According to r²SCAN+rVV10, Gd2H2ICl3 (P3m1) has a magnetization M of 0.00 μ_B/atom.

At the r²SCAN+U level, Np3ScK2O12 (C2/m) shows a magnetization M of 0.00 μ_B/atom.

According to DFT (r2SCAN), ReMg2Li3O6 (C2/m) has a magnetization M of 0.00 μ_B/atom.

According to DFT (r2SCAN), Cr6CN2 (P-31m) has a magnetization M of 0.00 μ_B/atom.